Computed values

MgMn4Se5 in I-4 by r2SCAN+rVV10 → energy gain of noncollinear order over the lowest collinear state 6.6 meV per magnetic atom, energy lowering due to spin noncollinearity with the structure frozen 6.2 meV per magnetic atom, noncoplanar energy gain ΔE vs. the lowest collinear or coplanar spin arrangement 0.0 meV per magnetic atom, stabilisation energy of the lowest-energy order found (collinear or non-collinear) with respect to the candidate's own magnetic order 6.6 meV per magnetic atom, relative spin angle θ for the closest neighbors that are not collinear 131 deg, net moment per magnetic atom from an unconstrained noncollinear calculation 0.00 Bohr magnetons
Ca3LiMg in R-3m by r2SCAN+rVV10 → D_calc 1.48 g/cm3, energy above the lowest-energy combination of other phases 35 meV/atom, cohesion energy 2.03 eV atom⁻¹, D(EF) 0.75 per eV per atom
MnSb4 in P21/c by r2SCAN+rVV10 → formation enthalpy -0.01 eV atom⁻¹
CrF6V in R-3 by r²SCAN → largest local moment 2.43 Bohr magnetons, saturation magnetic polarisation Js 0.61 T, ferromagnetic stabilization energy relative to the lowest competing magnetic order 2.7 meV per magnetic atom
Nb4Te17I4 in C2/c by r2SCAN+rVV10 → D_calc 5.85 g/cm3, energy above the lowest-energy combination of other phases 4 meV/atom, cohesion energy 3.38 eV atom⁻¹
Cr3O6Ti in P1, gap: HSE06, wavelength: 589, thickness: 500 by an independent-particle absorption spectrum (r2SCAN+U, shifted to HSE06's gap) → calculated absorption onset relative to the band gap 0.12 eV, polarization anisotropy of the absorption onset 0.12 eV, α at λ = 589 nm 2.67 per μm, photovoltaic efficiency limit for an absorber thickness of 500 nm 19.8 %, RI at 589 nm 2.74, birefringence value (Δn) at λ = 589 nm 0.476
Cl4MgMn in P2/c, double counting: following, kelvin: 600 by PBEsol+DMFT at 600 K → minimum of the magnetic-ion character at the VBM and at the CBM (DMFT, 0 if gapless or if the gap is set by a wide band) 47 %, average long-lived magnetic moment of the Mn atoms from DMFT 4.9 Bohr magnetons
Bi2Ge2AsTe5 in R-3m by r2SCAN+D4 → volume 29.8 Å³/atom
Ba4Co2O11Sc2 in R-3m by r2SCAN+U → volume 15.2 Å³/atom
MgAs2 in I4122 by HSE → calculated E_gap 1.50 eV
As2LiSn2 in R-3m by rev-vdW-DF2 → volume 24.5 Å³/atom
scheelite-type potassium metaperiodate by r²SCAN → formation enthalpy -0.79 eV atom⁻¹ [experimental value: formation enthalpy = -467.2 kJ/mol, or -0.807 eV/atom (298 K)]